{"compound": "NaPdAuO4", "space_group": "Imma", "method": "r²SCAN", "mean electron mass [m_e]": 5.80}
{"compound": "Cd2CuK3F9", "space_group": "C2/m, No. 12", "method": "r²SCAN", "mean electron mass [m_e]": 7.20}
{"compound": "Bi3PS3", "space_group": "P21/m", "method": "r²SCAN+rVV10", "mean electron mass [m_e]": 0.26}
{"compound": "GdNaTe2", "space_group": "R-3m, No. 166", "method": "r²SCAN+rVV10", "mean electron mass [m_e]": 0.55}